- tetragonal BaTiO3 (P4mm), -3.6% biaxial strain in the (001) plane, other dimensions held: rigid-ion Morse (force field) (remark: doubtful) energy difference ΔE with respect to the unstrained lattice 42.16 meV atom⁻¹, average in-plane stress (tensile positive) -16.18 GPa
- trigonal Cu2CoAl (P-3m1, trigonal), +0.75% strain applied along the [0001] axis: PET-OMat-S (machine-learned potential) energy difference ΔE with respect to the unstrained lattice 0.477 meV atom⁻¹, uniaxial tensile stress (negative in compression) 1.606 GPa
- trigonal ordered Sn0.2Si0.8C (P3m1, trigonal), +1% strain applied along the [0001] axis: MACE-MPA-0 (machine-learned potential) energy difference ΔE with respect to the unstrained lattice 1.502 meV atom⁻¹, uniaxial tensile stress (negative in compression) 4.091 GPa
- CsPbBr2Cl (P4/mmm), -1% biaxial strain in the (110) plane: AM05 energy difference ΔE with respect to the unstrained lattice 0.969 meV atom⁻¹, average in-plane stress (tensile positive) -0.400 GPa
- trigonal zinc germanium dinitride (P3m1, trigonal), +1.6% strain applied along the [11-20] axis: PET-OMAD-S (machine-learned potential) energy difference ΔE with respect to the unstrained lattice 1.943 meV atom⁻¹, uniaxial tensile stress (negative in compression) 3.296 GPa
- Si2GeO6 (C2), +1.6% biaxial strain in the (001) plane: r2SCAN energy difference ΔE with respect to the unstrained lattice 1.146 meV atom⁻¹, average in-plane stress (tensile positive) 1.294 GPa
- cubic columbium (Im-3m, cubic), +1.5% (001) biaxial strain, out-of-plane dimension fixed: GFN1-xTB (tight binding) energy difference ΔE with respect to the unstrained lattice 6.268 meV atom⁻¹, average in-plane stress (tensile positive) 3.057 GPa
- tetragonal Cs2CuInBr6 (I4/mmm, tetragonal), +1.5% (110) biaxial strain, out-of-plane dimension fixed: PET-OMat-S (machine-learned potential) energy difference ΔE with respect to the unstrained lattice 1.410 meV atom⁻¹, average in-plane stress (tensile positive) 0.407 GPa
- monoclinic WMo2S6 (Cm, monoclinic), -1.5% strain applied along the [010] axis: MACE-MPA-0+D3(BJ) (machine-learned potential) energy difference ΔE with respect to the unstrained lattice 3.567 meV atom⁻¹, uniaxial tensile stress (negative in compression) -4.366 GPa
- In3Al2GaSe6, 2D sheet, uniaxial strain ε_xx = +1.5%, x ∥ shortest lattice vector: CHGNet 0.3.0 (machine-learned potential) energy difference ΔE with respect to the unstrained lattice 0.418 meV atom⁻¹, uniaxial membrane stress (negative in compression) 0.297 N/m
- tetragonal Ba2HfZrO6 (P4/mmm, tetragonal), -0.5% strain applied along the [110] axis: SevenNet-0 (machine-learned potential) energy difference ΔE with respect to the unstrained lattice 0.268 meV atom⁻¹, uniaxial tensile stress (negative in compression) -1.139 GPa
- orthorhombic FePt2Ni (Cmmm, orthorhombic), +2% (001) biaxial strain: CHGNet 0.3.0 (machine-learned potential) energy difference ΔE with respect to the unstrained lattice 3.067 meV atom⁻¹, average in-plane stress (tensile positive) 1.969 GPa
- In2GaScN4 (I-4), +0.8% biaxial strain in the (100) plane: PBEsol energy difference ΔE with respect to the unstrained lattice 0.742 meV atom⁻¹, average in-plane stress (tensile positive) 1.117 GPa
- Co3Sn3Si (Cm), +2% biaxial strain in the (001) plane, other dimensions held: PET-OMAD-S (machine-learned potential) energy difference ΔE with respect to the unstrained lattice 10.82 meV atom⁻¹, average in-plane stress (tensile positive) 5.108 GPa
- NiCu9 (P-6m2), +2% uniaxial strain along [11-20], other dimensions held: EAM (force field) energy difference ΔE with respect to the unstrained lattice 2.760 meV atom⁻¹, uniaxial tensile stress (negative in compression) 3.607 GPa
- orthorhombic Ta3W2C5 (Immm, orthorhombic), -0.5% (001) biaxial strain: MACE-MPA-0 (machine-learned potential) energy difference ΔE with respect to the unstrained lattice 1.103 meV atom⁻¹, average in-plane stress (tensile positive) -3.260 GPa